We ran HSE06 on Sr2Mn2OSe2F2 [I4/mmm] and found that its calculated bandgap is 2.74 eV.
When Ca2NpTcN5 [Cmc21] is calculated with r2SCAN, the calculated bandgap is 0.32 eV.